Compound; Symmetry; Case; Method; Remark; Result; experiment
CdZn2O3; P63mc; -; PBE; -; "calculated density 5.819 g/cm³; average nearest-neighbor distance 2.026 Å; length of lattice vector a 3.383 Å; length of lattice vector c 16.76 Å; mean Cd-site bond distance (CN = 4) 2.194 Å"; -
AgInB4C4; P2/m; -; revTPSS; doubtful: it includes the strain energy of another functional's geometry; formation energy per atom 0.3 eV/atom; -
Mn2Pt3Ni3; P4mm; -; MACE-MPA-0 (machine-learned potential); -; minimum optical phonon frequency ω_min at the Γ point (imaginary modes negative) 93.46 cm^-1; -
α-TiO; C2/m; +2% biaxial strain in the (001) plane, other dimensions held; GFN1-xTB (tight binding); doubtful: it relaxed to a cell whose proportions differ from the given one's by over 8%; "DOS near EF (about ±0.2 eV) 1.373 states/eV per atom; elastic strain energy 9.693 meV per atom; ⟨σ∥⟩ (tension positive) 5.926 GPa"; -
Co2NiCu; R3m; -; LDA; doubtful: it includes the strain energy of another functional's geometry; formation energy per atom 0.0 eV/atom; -
MnFePd6; P4/mmm; +1.5% biaxial strain in the (001) plane; PET-OMat-S (machine-learned potential); -; "elastic strain energy 3.035 meV per atom; ⟨σ∥⟩ (tension positive) 2.105 GPa"; -
BaMgSe2; R-3m; at 6 GPa; HSE06@PBE; -; calculated lowest direct bandgap 3.160 eV; -
NbN; Fm-3m; -; revPBE; -; DOS near EF (about ±0.2 eV) 0.508 states/eV per atom; -
Hf3VSe8; -; isolated sheet; PBEsol; doubtful; E_vac − EF 5.2 eV; -
V6PtPd; P4/mmm; -1% biaxial strain in the (001) plane; PBE; -; calculated bandgap energy 0.0 eV; -
La3LuO6; Cm; -; LDA; -; formation energy per atom -3.8 eV/atom; -
rocksalt TaC; Fm-3m; -; PBEsol; -; second-order elastic constant C44 181.9 GPa; C44 = 190 GPa (B1, single crystal, neutron data)
W2NbAl9; P-1; -; r2SCAN; -; volume per atom 15 Å³ per atom; -
Ge2SiN4; Cc; -0.75% biaxial strain in the (001) plane; PBE+D3(BJ); -; calculated bandgap energy 2.8 eV; -
Mg3CdZn2O6; P3m1; +1% biaxial strain in the (0001) plane; PBE; -; strain component in the direction normal to (0001) -1.032 %; -
ordered SrZr0.5Hf0.5O3; P4/mmm; at 4 GPa; HSE06@PBE; -; calculated lowest direct bandgap 5.697 eV; -